DFT results

We ran HSE06 on Al on Si's site next to a vacancy of Si in diamond cubic Si in Fd-3m (charge 0, spin 1/2, about C2h symmetry, nucleus: Al with 6 Si at 2.75 to 2.80 Å, part of the defect, 2.75 Å from the atom with the most spin) (remark: sensitive to the k-mesh) and found that its quadrupole coupling eQVzz/h of ²⁷Al is 1.98 MHz, its field-gradient asymmetry η is 0.32, its net spin on the atom (in its Voronoi cell) is 0.011 electrons, its net s spin on the atom (in its PAW sphere) is -0.009 electrons, its net p spin on the atom (in its PAW sphere) is -0.011 electrons and its net d spin on the atom (in its PAW sphere) is 0.011 electrons.
When interstitial S in RuSi in Pm-3m (under 1 bar of S2, if no compound forms) is calculated with r2SCAN+rVV10 on rescaled r2SCAN geometries (remark: not checked against measurements; the small cell strains the interstitial, raising its energy), the log10 of the solubility in S atoms per host atom (100 °C) is -86.2, the log10 of the solubility in S atoms per host atom (400 °C) is -49.8 and the log10 of the solubility in S atoms per host atom (800 °C) is -32.8.
When the substitutional-interstitial Mo-N pair (Mo on the Al site) in Al in Fm-3m, no. 225 (separated by 4.29 Å, 1 host atom adjacent to both, 4 Al around N, 108-site supercell) is calculated with r2SCAN, the change in the relaxation volume on pairing is 0.4 Å³, the largest displacement of a host atom is 0.16 Å, the Bader charge of Mo is -2.16 e, the shortest Mo-Al distance is 2.69 Å, the displacement of Mo off the lattice site is 0.01 Å and the Bader charge of N is -2.47 e.
When Ru(PF3)4⁺ formation from gas-phase RuH(PF3)4 (e⁻ + RuH(PF3)4 → Ru(PF3)4⁺ + H + 2e⁻) is calculated with ωB97M-V//ωB97X-D3(BJ) (remark: not checked against measurements), the thermochemical threshold energy at 0 K is 10.18 eV.
When the reaction Si-OH + H2 → Si-H + H2O of one molecule with one Si-OH bond in amorphous SiO2 network averaging 1/6 OH group per Si atom (model stoichiometry Si36O75H6) (at one 1.61 Å bond picked as typical, with the attacked Si bonded to 4 O, and the leaving O to 1 H and 1 Si at an angle of 127° to the bond, before the molecule comes) is calculated with r2SCAN+rVV10 (remark: the glass is a bond-switching model), the Bader charge of the attacked Si is 3.26 e and the Bader charge of the leaving O is -1.48 e.
When the first transition state in the aqueous cleavage of the Si-H bond of SiH(SiH3)2-H (a cluster model of silicon) by OH⁻ (3 further explicit waters, etchant at 1 mol/L, associative path; at this point: Si-O forms) is calculated with B3LYP-D4/C-PCM, the Si-H distance (bond to the leaving group) is 1.488 Å, the magnitude of the imaginary frequency is 90 cm-1, the Si-O distance (forming bond) is 2.202 Å and the angle between the forming bond and the bond to the leaving group is 79 degrees.
We ran RPBE ΔSCF on r2SCAN+rVV10 geometries on an O atom (bonded to C, and to Ru of the surface) of intact adsorbed EtCOOH on Ru(0001) slab with an ordered (2×2) overlayer of O adatoms in threefold hcp positions (¼ monolayer) (adsorption density 0.99 nm⁻²) (remark: not checked against measurements) and found that its core-level O 1s binding-energy shift (relative to O bonded to C in gaseous EtCOOH, after adding the adsorbate-free surface's work function) is -0.90 eV.
When an argon interstitial in Cu2O in Pn-3m, no. 224 is calculated with HSE06 (remark: a lower state may be missing; a further charge may be stable; this method missed its lab check), the only stable charge is 0.00 e.
When solid Al(C17H32N3)(Me)2 (C17H32N3 has SMILES CCN(CC)C(=NC1CCCCC1)[N-]C1CCCCC1) (molecular crystal, space group C2/c, Z = 2 in the primitive cell) is calculated with r2SCAN+rVV10//rev-vdW-DF2 (remark: the same calculation in rev-vdW-DF2 missed its lab check on differences between like compounds; melting and decomposition are ignored), the log10 of the vapor pressure in Pa (25 °C) is -6.9, the log10 of the vapor pressure in Pa (150 °C) is 0.3, the log10 of the vapor pressure in Pa (200 °C) is 2.1, the log10 of the vapor pressure in Pa (250 °C) is 3.6 and the sublimation temperature at a vapor pressure of 1 Torr is 473 K.
We ran r2SCAN+rVV10 on CF3CH2OH adsorbed on the bare (111) facet of Cu (1.14 intact molecules per nm²) and found that its deformation energy of the surface is 0.03 eV, its deformation energy of the adsorbate is 0.01 eV, its interaction energy of the deformed adsorbate and surface is -0.54 eV and its nonlocal dispersion term of the adsorption energy is -0.28 eV.
We ran r2SCAN on off-center Cl on Ni's site in NiSi2 in Fm-3m (remark: not checked against measurements; the real crystal may never be dilute in its defects) and found that its formation energy relative to that of Cl's most stable site (extreme Ni-rich limit, where a native defect costs no energy) is 2.30 eV, its formation energy relative to that of Cl's most stable site (extreme Si-rich limit, where a native defect costs no energy) is 0.05 eV and its formation energy relative to that of Cl's most stable site (chemical potentials midway between their two extremes) is 1.17 eV.
When the ligand-exchange pathway from Ti(CH3)Cl3 + AlH3 to TiHCl3 + AlH2(CH3) in the gas phase is calculated with PW6B95-D3(BJ)//ωB97X-D3(BJ) (remark: not checked against measurements; a lower saddle may exist), the transition-state enthalpy at 298 K (relative to the separated reactants, singlet path, step 2 of 2) is -53.1 kJ/mol.